Ga2NP (space group R3m), (11-20) surface, 5.3 Å film | DFT-PBEsol | CBM depth below vacuum 4.60 eV
orthorhombic Ta2O5 (space group Pmmn, orthorhombic), (010) facet, 6.5 Å film | DFT-PBE | CBM depth below vacuum 3.54 eV [measured: Ta2O5 (phase not stated): electron affinity 3.3 eV]
trigonal Rb2PdC2 (space group P-3m1, trigonal), (11-20) facet, 5.3 Å film | HSE06@PBE | CBM depth below vacuum 0.68 eV
orthorhombic ordered AlP0.2As0.8 (space group Imm2, orthorhombic), (100) facet, 6.0 Å film | HSE06+D3(BJ) | CBM depth below vacuum 4.99 eV